Computed values

We ran DFT-r2SCAN on the (001) surface of Ba<sub>3</sub>In<sub>2</sub>O<sub>5</sub>Te (space group P4/mmm) and found that its γ<sub>surf</sub> is 0.5 J/m2.
When the (20-21) surface of GdMgPt (space group P-62m) is calculated with DFT-r2SCAN, the γ<sub>surf</sub> is 1.2 J/m2.
We ran DFT-r2SCAN on the (101) surface of Zr<sub>4</sub>NbGa<sub>3</sub> (space group I4/mcm) and found that its γ<sub>surf</sub> is 1.9 J/m2.
We ran DFT-r2SCAN on the (010) surface of M-YTaO<sub>4</sub> and found that its γ<sub>surf</sub> is 0.8 J/m2.
We ran DFT (LDA) on the (110) surface of Mo3Al2C (space group P4132) and found that its γ<sub>surf</sub> is 2.4 J/m2.
When the (111) surface of Sc<sub>4</sub>NiCuSi<sub>6</sub> (space group Fmm2) (non-spin-polarized) is calculated with DFT-r2SCAN, the γ<sub>surf</sub> is 1.2 J/m2.
We ran DFT-r2SCAN on the (10-11) surface of CaPd<sub>2</sub>Cu<sub>3</sub> (space group P6/mmm) and found that its γ<sub>surf</sub> is 1.5 J/m2.
We ran r²SCAN+rVV10 on the (11-1) surface of Pt<sub>2</sub>Bi<sub>5</sub> (space group C2/c) and found that its γ<sub>surf</sub> is 0.7 J/m2.
We ran r²SCAN+rVV10 on the (111) surface of TiZnGa<sub>2</sub> (space group P4/mmm) and found that its γ<sub>surf</sub> is 1.5 J/m2.
We ran r²SCAN+rVV10 on the (111) surface of PbPo<sub>2</sub> (space group I4/mcm) and found that its γ<sub>surf</sub> is 0.4 J/m2.
We ran DFT-r2SCAN on the (110) surface of ordered CdTe<sub>0.5</sub>Se<sub>0.5</sub> (space group I-42d) and found that its γ<sub>surf</sub> is 0.3 J/m2.
We ran DFT-r2SCAN on the (110) surface of Pd<sub>2</sub>PtCd (space group Cmmm) and found that its γ<sub>surf</sub> is 1.3 J/m2.
When the (152) surface of ordered CdTe<sub>0.2</sub>Se<sub>0.8</sub> (space group Imm2) is calculated with r²SCAN+rVV10, the γ<sub>surf</sub> is 0.5 J/m2.
We ran DFT-r2SCAN on the (101) surface of Sr3AlHO4 (space group I4/mcm) (remark: may be polar) and found that its γ<sub>surf</sub> is 1.5 J/m2.
When LaScCu4(11-24) surface (space group No. 191) is calculated with r²SCAN+rVV10, the γ<sub>surf</sub> is 1.5 J/m2.
When the (101) surface of Ga<sub>4</sub>GeAs<sub>2</sub>S (space group I-42m) is calculated with r²SCAN+rVV10, the γ<sub>surf</sub> is 0.9 J/m2.